Compound, System, Method, Result
polar o-HfO2 co-doped on the cation sublattice with Sc (12.5%) and Ta (12.5%), "stress-free, single Hf24Sc4Ta4O64 special quasirandom structure, lowest-barrier path found without constraints for polarization reversal in 32 formula units", r2SCAN+rVV10, volume per cation site (TS) 32.51 Å^3; calculated E_gap (at the transition state) 4.10 eV
"layer-ordered aluminum-substituted HfO2 in the polar oIII phase (Pca2_1, 12.5 cat.% dopant filling consecutive cation planes in turn normal to a, compensated by V_O on 3.12% of the O sublattice)", "no external stress, supercell composition Hf28Al4O62", r2SCAN+rVV10, volume/cation 32.88 Å^3; average polar anion displacement relative to the fluorite structure 0.184 Å